r2SCAN+rVV10 predicts that amorphous Ge12Si8Te80 (remark: a learned potential made the glass; its conductivities tend to be high) has a Cahill-Pohl lower limit to the thermal conductivity at room temperature of 0.23 W/(m K), a Cahill minimum lattice thermal conductivity κ_min at high temperature of 0.24 W/(m K), a longitudinal sound velocity of 2.21 km/s and a shear wave velocity of 1.19 km/s.
r2SCAN+rVV10 predicts that non-crystalline B53C26H16Si5 (2.004 g/cm3) (remark: a learned potential made the glass; this method failed its lab check; its conductivities tend to be low) has an Allen–Feldman thermal conductivity κ_AF at T = 100 K of 0.381 W/(m K), an Allen–Feldman thermal conductivity κ_AF at T = 150 K of 0.624 W/(m K), an Allen–Feldman thermal conductivity κ_AF at T = 200 K of 0.828 W/(m K), an Allen–Feldman thermal conductivity κ_AF at T = 250 K of 0.989 W/(m K), an Allen–Feldman thermal conductivity κ_AF at T = 400 K of 1.28 W/(m K) and an Allen–Feldman thermal conductivity κ_AF at T = 500 K of 1.38 W/(m K).